Simulation summary

Sn on Ga's site with added H near the interface of amorphous HfO2 on amorphous InGa3Zn2O8, 2.6 Å into the amorphous InGa3Zn2O8 from interface 1 / DFT (r2SCAN) (remark: one site in one model; binding against interstitial H probably comes from the glass's unlike sites, not an attraction; includes a wider rearrangement of the stack; not checked against measurements) / Eb (positive if bound) vs. interstitial H 4.9 Å into amorphous InGa3Zn2O8, EF at mid-gap of amorphous InGa3Zn2O8 0.28 eV